{"compound": "amorphous Si3N4 film surface with NH2 and NH site densities of 4.3 and 4.3 nm⁻², respectively", "system": "reaction N-H* + Ru(EtCp)2 → N-Ru(EtCp)* + EtCpH (Ru(EtCp)2 = bis(ethylcyclopentadienyl)ruthenium) at a full inhibitor layer of butyltrihydroxysilane (bound by Si(nBu)(OH)3 + NH2* → SiC4H11O3* + NH3; 3.4 per nm²), supercell area 1.16 nm², p_gas = 10 Pa", "method": "transition-state theory on HSE06-D3(BJ)//r2SCAN+rVV10", "remark": "not checked against measurements; from a constrained structure, not a true saddle; its edge-sharing tetrahedra may be unusually reactive; one patch of a glass that a learned potential made; the slab has a lower form; with estimated vibrations", "lg(k/s⁻¹) for the reaction starting from the adsorbed state, 250 °C": -50.2}